First-principles data

Formula	Symmetry	Case	Functional	Remark	¹⁷O hyperfine coupling (A_xx + A_yy + A_zz)/3 [MHz]	¹⁷O dipolar hyperfine coupling T (A∥ = a_iso + 2T) [MHz]	¹⁷O quadrupole coupling constant [MHz]	Voronoi spin population of the atom [electrons]
HfO2	Pca21	W on Hf's site, charge -2, spin 1, about C1 symmetry, nucleus: O with 3 Hf at 2.12 to 2.24 Å and 1 W at 2.20 Å, 2.2 Å from the atom with the most spin	DD-PBE0 on HSE06 geometries	this charge is never the stable one; the electron may be partly the host's own	-5.21	2.21	1.42	0.074
monoclinic zirconia	-	Ni_Zr, charge -2, spin 1, about C1 symmetry, nucleus: O with 2 Zr at 2.01 to 2.09 Å and 1 Ni at 2.11 Å, 2.11 Å from the atom with the most spin	DD-PBE0 on HSE06 geometries	-	-20.0	-3.71	-1.82	0.036